r2SCAN+rVV10 predicts that a polar Pca2_1 Hf0.5Zr0.5O2(001) slab between the (110) faces of two tungsten electrodes shorted together (8 cation planes thick, ordered alloy, bcc W strained to fit the film, abrupt single-domain model, polarization counted from cubic fluorite, polarized from bottom to top, with one added H atom in the top electrode, one per 79 Å², neutral cell, planes counted from the interface that the polarization points away from) (remark: not checked against measurements) has a shift of the local bands in cation layer 7 caused by the defect, measured from the Fermi energy of 0.00 eV and a shift of the local bands in cation layer 8 caused by the defect, measured from the Fermi energy of -0.01 eV.

r2SCAN+rVV10 gives a polar Pca2_1 HfO2(001) slab between the (110) faces of two iridium electrodes shorted together (8 cation planes thick, fcc Ir strained to fit the film, abrupt single-domain model, polarization counted from cubic fluorite, polarized from bottom to top, with one O moved from the film's outermost layer into the electrode at the top interface, one per 79 Å², neutral cell, planes counted from the interface that the polarization points away from) (remark: not checked against measurements; an electrode reconstructed; the defect may be spread over several sites) a shift of the local bands in cation layer 7 caused by the defect, measured from the Fermi energy of -0.03 eV and a shift of the local bands in cation layer 8 caused by the defect, measured from the Fermi energy of 0.01 eV.